First-principles data

Crystal; Symmetry; Case; Theory; Remark; Result
alpha-quartz silicon dioxide; #154; N_i center, overall spin moment 1 μB when the defect charge is -2, 0 μB when it is -3, metastable arrangement when it is -2; HISS + one-dimensional multiphonon theory with HSE06 coupling; "one charge is never the lowest (negative U); an unsure charge correction; one vibration describes it poorly; the repulsion is overstated; such values missed their lab check badly, and real capture can be far faster"; electron trapping cross-section at 300 K, direct multiphonon mechanism, trap charge -2 before capture 6.1e-23 cm²
indium gallium zinc oxide (InGaZnO4); #10; O_i center, ordered-cation model, N↑ − N↓ equivalent to 1 μB at q = +1 and 0 μB at q = 0; r2SCAN + one-dimensional multiphonon theory with HSE06 coupling; "one charge would lose its carrier to a band; from an extrapolated curve; other routes probably dominate; such values missed their lab check badly, and real capture can be far faster"; "electron trapping cross-section at 300 K, direct multiphonon mechanism, trap charge +1 before capture 3.1e-20 cm²; direct nonradiative multiphonon hole capture cross section at T = 300 K, initial charge state 0 2.6e-21 cm²"